* GaAlSr3As4 (Cm, #8): PET-OMat-S (machine-learned potential) (remark: doubtful: the cell and its end members may not have kept one structure) energy of mixing from Sr3Ga2As4 and Sr3Al2As4 in the C2/m structure 0.526 meV/atom